Calculated properties

compound  space group  case  functional  remark  electron effective mass [m₀]
LaTaO4 (lanthanum tantalum oxide)  Pbca  under biaxial strain of -2.4% in the (001) plane  DFT-r2SCAN  -  0.57
Ge1 N4 Y2 Zn1  I-42m  -  DFT-r2SCAN  -  0.24
YGaO3 (yttrium gallium oxide)  Imma  -  DFT-PBEsol  -  0.45
Cd7 Mg1 Se1 Te7  Pmm2  -  DFT-PBEsol  -  0.07
In1 S2 Sb1  R3m  -  DFT (LDA)  -  0.26
ScAg3As2O8  C2/m  +2.4% biaxial strain in the (100) plane  DFT-PBEsol  -  0.37
C11H12FIN4O3  P1  under an applied pressure of 0.5 GPa  r2SCAN+D3(BJ)  -  1.76
Cd2SiGeP3Sb  P1  -  DFT-r2SCAN  -  0.13
C16H10ZnN4O2  P-1  at 1 GPa  rVV10  doubtful  4.98
C6H3F3  C2/c  -  DFT (LDA)  -  3.85
InAl2P2As  P3m1  -  DFT-r2SCAN  -  0.38
Pb3MgS4 (lead magnesium sulfide)  Cmmm  -  DFT-r2SCAN  doubtful  0.21